Computed values

According to the relaxation of a second structure type (r²SCAN+rVV10), HgAuTe2 in R-3m, No. 166 has a ΔE_g (DFT) on going to the chalcopyrite phase of 0.00 eV and a ΔV/V_0 (original phase → chalcopyrite) of 24.5 %.